ωB97M-V//ωB97X-D3(BJ) gives the ligand redistribution RuF₅(g) + AlH₃(g) → RuHF₄(g) + AlH₂F(g) (remark: not checked against measurements; part of the path wasn't followed, so the barrier may be higher) a transition-state enthalpy at 298 K (relative to the separated reactants, quartet path) of -33.1 kJ/mol. scalar-relativistic r²SCAN predicts that an isolated neutral Ag–Sb atom pair (lowest state found, classical two-body scattering using the repulsive portion of V(R), COM collision energy) (remark: not checked against measurements) has a transport cross section at 100 eV of 5.39 Å², a transport cross section at 300 eV of 3.54 Å², a transport cross section at 1000 eV of 1.98 Å² and a transport cross section at 3000 eV of 1.08 Å².